Simulation summary

[DFT (r2SCAN)] NaGaTe2 (I4/mcm), (211) surface: surface energy per unit area = 0.24 J/m²
[r²SCAN+rVV10] K2Te3 (Cmc21), (011) facet: surface energy per unit area = 0.31 J/m²
[DFT (r2SCAN)] CsH2PO3 (P21/c), (011) surface: surface energy per unit area = 0.15 J/m²
[DFT (r2SCAN)] U3Ni3Sn4 (I-43d), (111) facet: surface energy per unit area = 1.32 J/m²
[DFT (r2SCAN)] Ta5W2 (R-3m), (0001) surface: surface energy per unit area = 3.09 J/m²
[DFT (r2SCAN)] Sc6RhTe2 (P-62m), (11-20) surface: surface energy per unit area = 0.95 J/m²
[r²SCAN+rVV10] Ba2GeTe2Se2 (P21/m), (10-1) surface: surface energy per unit area = 0.31 J/m²
[DFT (r2SCAN)] Sc2RuIn (Fm-3m), (111) facet: surface energy per unit area = 1.46 J/m²
[DFT (r2SCAN)] Ga4GeS4 (Pa-3), (100) facet: surface energy per unit area = 0.73 J/m²
[r²SCAN+rVV10] La4Te3S (R-3m), (01-15) surface: surface energy per unit area = 0.77 J/m²
[DFT (r2SCAN)] Ag2ZnIn2S5 (Cm), (312) facet: surface energy per unit area = 0.46 J/m²
[DFT (PBEsol)] Ba3Au4Sn4 (Immm), (107) facet: surface energy per unit area = 0.64 J/m²
[DFT (r2SCAN)] Zn2TiON2 (Cmc21), (101) facet: surface energy per unit area = 1.57 J/m²
[DFT (r2SCAN)] Li4TaNb3O12 (R3), (10-14) facet: surface energy per unit area = 0.93 J/m²
[r²SCAN+rVV10] Li2GeTe3 (Cmc21), (110) facet: surface energy per unit area = 0.34 J/m²
[r²SCAN+rVV10] NaTl (Cmcm), (001) facet: surface energy per unit area = 0.41 J/m²
[DFT (r2SCAN)] BaGeTeO6 (P312), (2-1-12) facet: surface energy per unit area = 0.86 J/m²
[r²SCAN+rVV10] Sb3Se2 (C2/m), (100) facet: surface energy per unit area = 0.25 J/m²
[DFT (r2SCAN)] Dy2CO (C2/c), (001) facet: surface energy per unit area = 1.10 J/m²
[DFT (r2SCAN)] Li2SrAl2Ge2 (R-3m), (10-14) facet: surface energy per unit area = 0.66 J/m²
[DFT (r2SCAN)] ringwoodite (Mg2SiO4), (211) facet: surface energy per unit area = 1.75 J/m²
[r²SCAN+rVV10] Pt2Mo-type MoNi2 (Immm), (001) facet, spin-paired calculation: surface energy per unit area = 3.22 J/m²
[DFT (r2SCAN)] LaIrIn2 (Pbcm), (021) facet: surface energy per unit area = 0.99 J/m²
[DFT (r2SCAN)] Nb2C (Pbcn), (110) surface: surface energy per unit area = 3.01 J/m²
[DFT (r2SCAN)] A15 Nb3Sn (Pm-3n), (310) facet: surface energy per unit area = 2.09 J/m²
[DFT (r2SCAN)] K3Y(BO3)2 (Pnnm), (101) facet: surface energy per unit area = 0.82 J/m²
[DFT (r2SCAN)] Gd3YO6 (R-3), (14-50) facet: surface energy per unit area = 1.38 J/m²
[DFT (r2SCAN)] LuCo3Be2 (P6/mmm), (11-22) facet: surface energy per unit area = 2.44 J/m²
[DFT (r2SCAN)] BaRhSn4 (Cmcm), (112) surface: surface energy per unit area = 0.56 J/m²
[r²SCAN+rVV10] PdIn6Sn2 (C2), (100) facet: surface energy per unit area = 0.61 J/m²
[DFT (r2SCAN)] V6Mo (R-3), (10-10) facet: surface energy per unit area = 2.85 J/m²
[DFT (r2SCAN)] Ag2ZrTeO6 (R-3), (11-23) facet: surface energy per unit area = 1.07 J/m²